DFT results

Task: estimate the r2SCAN meta-GGA result for Ga4SrBa5 (C2/m).
Answer: DOS(EF) 0.57 per eV per atom

Q: What does r2SCAN meta-GGA give for Cu2Pt2P (Ccc2)?
A: The DOS(EF) is 0.33 per eV per atom.